Task: estimate the DFT-r2SCAN result for Al$_{2}$HfLaPd$_{4}$ (No. 187).
Answer: ΔE$_{f}$ -0.84 eV atom⁻¹

Q: What does DFT-r2SCAN give for BaMo$_{2}$O$_{8}$Sr (No. 119)?
A: The ΔE$_{f}$ is -2.72 eV atom⁻¹.

Q: What does r2SCAN+rVV10 give for Br$_{3}$OP (No. 62)?
A: The ΔE$_{f}$ is -0.85 eV atom⁻¹.
In the lab, Br3OP (Pnma) shows a formation enthalpy of -458.6 kJ/mol, or -0.9506 eV/atom (298.15 K).

Task: estimate the DFT-r2SCAN result for Ti2PdPt2 (P4/mbm).
Answer: ΔE$_{f}$ -0.85 eV atom⁻¹

Task: estimate the DFT-r2SCAN result for LuNpO$_{6}$Ra$_{2}$ (No. 225).
Answer: ΔE$_{f}$ -3.41 eV atom⁻¹

Task: estimate the r2SCAN+rVV10 result for Rb2PoAt6 (I4/m).
Answer: ΔE$_{f}$ -0.78 eV atom⁻¹

Q: What does DFT-r2SCAN give for Ag$_{2}$GaSnSr (No. 107)?
A: The ΔE$_{f}$ is -0.36 eV atom⁻¹.

Task: estimate the DFT-r2SCAN result for Ag$_{2}$Ba$_{3}$In$_{9}$ (No. 71).
Answer: ΔE$_{f}$ -0.46 eV atom⁻¹

Q: What does DFT-r2SCAN give for InLa$_{4}$Ru$_{2}$ (No. 1)?
A: The ΔE$_{f}$ is -0.36 eV atom⁻¹.

Task: estimate the r2SCAN+U result for Cl$_{8}$GaKPu$_{2}$ (No. 10).
Answer: ΔE$_{f}$ -2.09 eV atom⁻¹

Q: What does DFT-r2SCAN give for Ge$_{2}$Ni$_{3}$Sr (No. 12)?
A: The ΔE$_{f}$ is -0.41 eV atom⁻¹.

Task: estimate the DFT-r2SCAN result for Ga$_{2}$In$_{5}$Zr$_{4}$ (No. 10).
Answer: ΔE$_{f}$ -0.43 eV atom⁻¹

Q: What does DFT-r2SCAN give for NP$_{3}$V$_{5}$ (No. 193)?
A: The ΔE$_{f}$ is -0.93 eV atom⁻¹.

Task: estimate the DFT-r2SCAN result for La$_{4}$Mg$_{3}$Y (No. 123).
Answer: ΔE$_{f}$ -0.07 eV atom⁻¹

Q: What does r2SCAN+rVV10 give for Cl$_{6}$Cs$_{2}$SrZn (No. 225)?
A: The ΔE$_{f}$ is -2.27 eV atom⁻¹.

Task: estimate the DFT-r2SCAN result for NpSSb (No. 129).
Answer: ΔE$_{f}$ -1.51 eV atom⁻¹